DFT results

| Formula | Space group | Method | ΔEf [eV atom⁻¹] |
|---|---|---|---|
| Na2Ag4S3 | C2/m | PBEsol | -0.42 |
| monoclinic CdSnGe2O7 | C2 | PBE | -1.55 |
| ZrGa2-type TiAl2 | - | PBEsol | -0.44 |
| triclinic Ga3Al3As4P2 | P1 | PBEsol | -0.41 |